First-principles data

PBEsol predicts that AgGaOS (space group Pmm2) (-1.2% biaxial strain in the (010) plane) has a near-Fermi-level density of states (DOS, window half-width ≈ 0.2 eV) of 0.123 states/eV per atom, an E_strained − E_unstrained of 2.654 meV per atom and a mean biaxial stress (tension positive) of -1.960 GPa. PBE predicts that a free-standing 2D crystal of BiVBr6 has a net spin moment of 0.25 μ_B/atom. PBE predicts that a free-standing 2D crystal of InI (-0.8% biaxial strain in its plane) has an ionization energy of 4.59 eV. PBEsol predicts that CoAgIr (space group Imm2, orthorhombic) has a near-Fermi-level density of states (DOS, window half-width ≈ 0.2 eV) of 0.907 states/eV per atom, an average Fermi velocity of 3.106 10⁵ m/s, a spin polarization around the Fermi energy of -6.67 % and a largest single-site spin moment (m_max) of 1.572 μ_B. PBEsol gives Mg2TiGeO6 (space group R3, rhombohedral) (on the lattice of Mg2SnGeO6) a me* of 1.19 mₑ. PBEsol gives In2GaP3 (space group P3m1, trigonal) an elastic constant C33 of 141.1 GPa and an elastic constant C44 of 32.33 GPa. rev-vdW-DF2 gives PbCdTe2 (space group Pmn21, orthorhombic) (remark: doubtful) a mh* (harmonic average over directions) of 0.371 mₑ. PW91 predicts that Sr2HfNbO6 (space group I4/m, tetragonal) has a near-Fermi-level density of states (DOS, window half-width ≈ 0.2 eV) of 0.256 states/eV per atom.